1. Ti2NbMn3 in P4/mmm, no. 123: r2SCAN meta-GGA (remark: doubtful) near-Fermi-level density of states (DOS, window half-width ≈ 0.4 eV) 0.688 states/eV per atom, near-EF spin polarization -49.54 %, largest local spin magnetic moment μ_spin 2.912 μB